Within scalar-relativistic r2SCAN, an isolated system of one neutral lithium atom and one neutral bromine atom (spin treatment: unrestricted, state: lowest found) is found to have a ⟨S^2⟩ at 0.8 Å separation of 0.00, a ⟨S^2⟩ at 0.9 Å separation of 0.00, a ⟨S^2⟩ at 1 Å separation of 0.00, a ⟨S^2⟩ at 1.1 Å separation of 0.00, a ⟨S^2⟩ at 1.2 Å separation of 0.00 and a ⟨S^2⟩ at 1.3 Å separation of 0.00.